Simulation summary

With r2SCAN with spin–orbit coupling + Boltzmann transport with a constant mean free path, we obtain for ditantalum nitride (No. 164) (r2SCAN structure) (remark: the same calculation in r2SCAN missed its lab check) an initial slope dρ_H/dB of the ordinary Hall resistivity for B ∥ a at 295 K (negative if electron-like) of -0.520 ×10⁻¹⁰ m³/C, an ordinary weak-field Hall coefficient at 295 K with the field along the c axis (negative for electron-like carriers) of -0.660 ×10⁻¹⁰ m³/C and a directional mean of the ordinary Hall coefficient for ωcτ ≪ 1 at 295 K (RH < 0 for electrons) of -0.567 ×10⁻¹⁰ m³/C. Calculations on aluminum nitride (No. 186) (wurtzite structure, in uniaxial strain normal to (0001), lateral lattice held) with r2SCAN yield a relative change in volume ΔV/V0 under 1.2% tensile strain of 1.2 %, a relative change in volume ΔV/V0 under 3% tensile strain of 3.0 %, a relative change in volume ΔV/V0 under 6% tensile strain of 6.0 %, a relative change in volume ΔV/V0 under 9% tensile strain of 9.0 %, a relative change in volume ΔV/V0 under 12% tensile strain of 12.0 % and a relative change in volume ΔV/V0 under 15% tensile strain of 15.0 %.